Calculated properties

1. Cr4 W1 in I4/m: r²SCAN Cr–Cr nearest-neighbor distance 2.58 Å, d_NN(W–Cr) 2.59 Å
2. Al4 Ga2 Zn1 in P21/m: r²SCAN d_NN(Ga–Al) 2.64 Å, d_NN(Zn–Ga) 2.66 Å, d_NN(Zn–Al) 2.70 Å